Ag2HgSiS4 (I-42m, #121)
functional: r²SCAN
remark: signs depend on the cell's orientation
electro-optic coefficient r63: 5.57 pm/V
electro-optic coefficient r41: 5.27 pm/V

huntite-type DyAl3(BO3)4
functional: r²SCAN
remark: signs depend on the cell's orientation
electro-optic coefficient r11: -1.39 pm/V
electro-optic coefficient r41: -0.12 pm/V

cubic CsClO4 (F-43m)
functional: r²SCAN
remark: signs depend on the cell's orientation
electro-optic coefficient r41: 0.25 pm/V

KTbP4O12 (P2_1, #4)
functional: r²SCAN
remark: signs depend on the cell's orientation
electro-optic coefficient r61: -0.06 pm/V
electro-optic coefficient r63: 0.03 pm/V